Computed values

Q: What does GGA-PBEsol give for CdGa2Te4 (#111)?
A: The median optical transition energy is 3.490 eV.

Q: What does mBEEF give for SiSe2 (#164)?
A: The median optical transition energy is 5.779 eV.

Task: estimate the HSE06 result for AgAlGeS4 (#82).
Answer: median optical transition energy 7.516 eV

Q: What does HSE06+BSE give for PbZrS3 (#221)?
A: The median optical transition energy is 3.073 eV.

Task: estimate the r²SCAN+D3(BJ) result for HfOI2 (#160) (at 0.5 gigapascals).
Answer: median optical transition energy 5.359 eV

Task: estimate the GGA-PBEsol result for stannite-type Cu2ZnSiS4 (+1.6% (110) biaxial strain).
Answer: median optical transition energy 5.249 eV, strain energy 4.213 meV atom⁻¹ and mean in-plane stress (negative in compression) 2.474 GPa

Task: estimate the r²SCAN result for Sr4CaSnS6 (#12).
Answer: median optical transition energy 5.582 eV

Task: estimate the r²SCAN result for YLuC3N6 (#8).
Answer: median optical transition energy 7.315 eV